Calculated properties

1. 29 nm of Si with 5×10²⁰ cm⁻³ P on 3×10¹⁷ cm⁻³ Ga, after 0.0033 s at 1250 °C: VASP (r2SCAN) with the Fermi model extent of dopant drive-in 14.8 nm, sheet resistance 147 Ω/sq, doping profile steepness at the junction 1.22 nm/decade, electrically active surface concentration 32.3 10¹⁹ cm⁻³
2. 20 nm of Si with 1×10²¹ cm⁻³ P on 1×10¹⁷ cm⁻³ B, after 0.0036 s at 1250 °C: VASP (r2SCAN) with the Fermi model extent of dopant drive-in 17.3 nm, sheet resistance 177 Ω/sq, doping profile steepness at the junction 1.13 nm/decade, electrically active surface concentration 33.8 10¹⁹ cm⁻³